Simulation summary

Compound, Space group, Case, Method, Result
Zn3Sr, "C2/m, no. 12", "(100) facet, 15.2 Å thick", r2SCAN, ⟨dNN⟩ 2.724 angstrom; geometric slab thickness excluding atomic radii 14.16 angstrom; shortest interatomic distance d_min 2.428 angstrom
CuV3, "Cmmm, no. 65", "(010) facet, 3.9 Å thick", r2SCAN, ⟨dNN⟩ 2.376 angstrom; geometric slab thickness excluding atomic radii 1.942 angstrom; shortest interatomic distance d_min 2.321 angstrom
AlCu2Pt, "I-4m2, no. 119", "(100) facet, 7.5 Å thick", r2SCAN, ⟨dNN⟩ 2.552 angstrom; geometric slab thickness excluding atomic radii 5.593 angstrom; shortest interatomic distance d_min 2.511 angstrom
ScSbSe, "P4/nmm, no. 129", "(110) facet, 10.7 Å thick", r2SCAN, ⟨dNN⟩ 2.726 angstrom; geometric slab thickness excluding atomic radii 8.339 angstrom; shortest interatomic distance d_min 2.562 angstrom
HfTi2Al2, -, "(100) film, about 7 Å thick (on the ordered crystal's own axes), with Ga for the outermost Al", PBEsol, ⟨dNN⟩ 2.672 angstrom; separation of the outermost nuclei along the surface normal 5.996 angstrom; nearest-neighbour separation between a substitutional atom and the host film 2.588 angstrom
Mg2La3In, P4/mmm, "(110) surface, 5.5 Å film", r2SCAN, ⟨dNN⟩ 3.205 angstrom; geometric slab thickness excluding atomic radii 3.510 angstrom; shortest interatomic distance d_min 3.116 angstrom
Au2Ca2Ba, "I4/mmm, no. 139", "(100) facet, 4.8 Å thick", r2SCAN, ⟨dNN⟩ 2.943 angstrom; geometric slab thickness excluding atomic radii 3.627 angstrom; shortest interatomic distance d_min 2.764 angstrom
alpha-caesium perrhenate, -, "(001) facet, 14.7 Å thick", r2SCAN, ⟨dNN⟩ 1.964 angstrom; geometric slab thickness excluding atomic radii 12.98 angstrom; shortest interatomic distance d_min 1.738 angstrom
MnBa3N3, "P63/m, no. 176", "(0001) facet, 10.9 Å thick", r2SCAN, ⟨dNN⟩ 2.149 angstrom; geometric slab thickness excluding atomic radii 8.277 angstrom; shortest interatomic distance d_min 1.664 angstrom
Sr3AsSb, Pmmn, "(100) surface, 9.5 Å film", HSE06, ⟨dNN⟩ 3.060 angstrom; geometric slab thickness excluding atomic radii 8.003 angstrom; shortest interatomic distance d_min 2.986 angstrom
Cr4Mo, "I4/m, no. 87", "(101) facet, 10.6 Å thick", r2SCAN, ⟨dNN⟩ 2.374 angstrom; geometric slab thickness excluding atomic radii 9.572 angstrom
Al5Cu2CoRu, "Imm2, no. 44", "(010) facet, 6.2 Å thick", PBEsol, ⟨dNN⟩ 2.429 angstrom; geometric slab thickness excluding atomic radii 4.387 angstrom; shortest interatomic distance d_min 2.405 angstrom
GaRh2CaGe, "I4mm, no. 107", "(100) facet, 6.2 Å thick", r2SCAN, ⟨dNN⟩ 2.546 angstrom; geometric slab thickness excluding atomic radii 4.391 angstrom; shortest interatomic distance d_min 2.363 angstrom
AuPd2RhMg4, "R-3m, no. 166", "(11-20) facet, 6.7 Å thick", r2SCAN, ⟨dNN⟩ 2.660 angstrom; geometric slab thickness excluding atomic radii 4.791 angstrom; shortest interatomic distance d_min 2.602 angstrom
Pd7Ti3, "C2/m, no. 12", "(100) facet, 13.7 Å thick", r2SCAN, ⟨dNN⟩ 2.615 angstrom; geometric slab thickness excluding atomic radii 12.16 angstrom; shortest interatomic distance d_min 2.477 angstrom
GaAuTe3, "P-1, no. 2", "(010) facet, 6.4 Å thick", PBEsol, ⟨dNN⟩ 2.613 angstrom; geometric slab thickness excluding atomic radii 5.515 angstrom; shortest interatomic distance d_min 2.570 angstrom
AlInN2, "Pna21, no. 33", "(010) facet, 6.6 Å thick", HSE06, ⟨dNN⟩ 1.890 angstrom; geometric slab thickness excluding atomic radii 5.257 angstrom; shortest interatomic distance d_min 1.779 angstrom
Ba2HgSbBi, "Cmc21, no. 36", "(100) facet, 9.8 Å thick", r2SCAN, ⟨dNN⟩ 3.081 angstrom; geometric slab thickness excluding atomic radii 8.425 angstrom; shortest interatomic distance d_min 2.720 angstrom
CoOsBaO6, "P312, no. 149", "(11-20) facet, 10.2 Å thick", r2SCAN, ⟨dNN⟩ 1.910 angstrom; geometric slab thickness excluding atomic radii 9.946 angstrom; shortest interatomic distance d_min 1.674 angstrom
Mo6Ta, "R-3, no. 148", "(11-20) facet, 11.8 Å thick", r2SCAN, ⟨dNN⟩ 2.634 angstrom; geometric slab thickness excluding atomic radii 10.66 angstrom; shortest interatomic distance d_min 2.598 angstrom
NiCoV2Si2, "R-3m, no. 166", "(11-20) facet, 7.6 Å thick", r2SCAN, ⟨dNN⟩ 2.273 angstrom; geometric slab thickness excluding atomic radii 5.886 angstrom; shortest interatomic distance d_min 2.237 angstrom
Mo2V9, "C2/m, no. 12", "(110) facet, 7.9 Å thick", r2SCAN, ⟨dNN⟩ 2.454 angstrom; geometric slab thickness excluding atomic radii 6.960 angstrom; shortest interatomic distance d_min 2.313 angstrom
wolframite-type gallium orthoniobate, -, "(001) facet, 7.4 Å thick", HSE06, ⟨dNN⟩ 1.879 angstrom; geometric slab thickness excluding atomic radii 6.582 angstrom; shortest interatomic distance d_min 1.795 angstrom
GdOCl, P4/nmm, "(100) surface, 5.8 Å film", PBEsol, ⟨dNN⟩ 2.425 angstrom; geometric slab thickness excluding atomic radii 4.037 angstrom; shortest interatomic distance d_min 2.180 angstrom